Calculated properties

[PBEsol] NiCu35Ge4 (space group Pmm2, orthorhombic): formation energy = -0.01 eV per atom
[PBEsol] CaNi4B(10-10) (space group P6/mmm, hexagonal), no spin: γ_surf = 1.99 J/m^2
[DD-r²SCANH with spin-orbit coupling] Zn2GaGeSiAs5 (space group C222_1, orthorhombic): calculated band gap Eg = 1.43 eV
[PBEsol] VO(OH) (space group I4/m) (remark: the magnetic order is undecided): net magnetization = 0.50 μB/atom
[a switching path (energies and Berry phases in r²SCAN)] SrCa3Hf4O12 (space group Pmc21): intrinsic coercive field = 194.2 MV/cm
[r²SCAN] Ti4Pt4AlGe3 (space group P-43m, cubic): theoretical density = 9.54 g/cm3, signed distance to the hull of all other phases (positive above) = 35 meV atom⁻¹, cohesive energy Ec = 5.67 eV per atom, DOS at EF = 0.77 per eV per atom
[HSE06] KLaNb4O12 (space group Pmn2_1, orthorhombic): calculated minimum direct band gap = 4.20 eV
[r²SCAN+rVV10] Cs2ThCl4F2 (space group C2/m), (021) surface (remark: perhaps lowered by a distortion): γ_surf = 0.25 J/m^2
[r²SCAN] Ni3Al4O9 (space group C2/m, monoclinic): calculated band gap Eg = 2.60 eV
[r²SCAN] Pt4Cu(0001) (space group P-3m1, trigonal), slab: large: energy of adsorption of H2O (r²SCAN meta-GGA) = -0.35 eV
[r²SCAN] Nb24O25 (space group Pm-3m, cubic): theoretical density = 7.21 g/cm3, signed distance to the hull of all other phases (positive above) = 25 meV atom⁻¹, cohesive energy Ec = 6.83 eV per atom, DOS at EF = 0.35 per eV per atom
[r²SCAN+rVV10] Al2SbAs (space group P-4m2, tetragonal): cell volume per atom = 25.8 Å³ per atom